At the r²SCAN+rVV10 level, BaPRu (P4/nmm) shows a theoretical density of 5.54 g/cm3, a formation energy ΔE_cp relative to the most competing phases of -1 meV per atom, an atomisation energy per atom of 5.12 eV atom⁻¹ and a N(E_F) of 0.59 per eV per atom.
At the r2SCAN level, Co2CrO6 (C2/m) shows a volume per atom of 9 Å3/atom.
At the r²SCAN+rVV10 level, Bi(BF4)F2 (P21) shows a theoretical density of 5.44 g/cm3, a formation energy ΔE_cp relative to the most competing phases of 18 meV per atom and an atomisation energy per atom of 4.62 eV atom⁻¹.
At the r²SCAN+D4 level, Lu2S2BrCl (Pmm2) shows a wavenumber of the lowest optical phonon at the Γ point of 58 cm-1 and a max. Gamma-point phonon frequency (incl. LO/TO splitting) of 350 cm-1.